Computed values

ZnSe, defect pair of lithium substituting for zinc and lithium substituting for zinc (Li_Zn–Li_Zn), charge state 0
functional: r²SCAN
remark: such values missed their lab check, which had only other elements
initial-state Se 3d binding-energy shift from the perfect crystal (one atom 2.2 Å from the defect's centre): 0.88 eV
initial-state Se 3d binding-energy shift from the perfect crystal (mean over 2 atoms 3.0 Å from the defect's centre): -0.56 eV
initial-state Se 3d binding-energy shift from the perfect crystal (mean over 2 atoms 3.2 Å from the defect's centre): -0.58 eV
initial-state Zn 2p binding-energy shift from the perfect crystal (mean over 2 atoms 3.3 Å from the defect's centre): -0.27 eV
initial-state Se 3d binding-energy shift from the perfect crystal (one atom 3.8 Å from the defect's centre): 0.92 eV
initial-state Se 3d binding-energy shift from the perfect crystal (one atom 4.3 Å from the defect's centre): -0.46 eV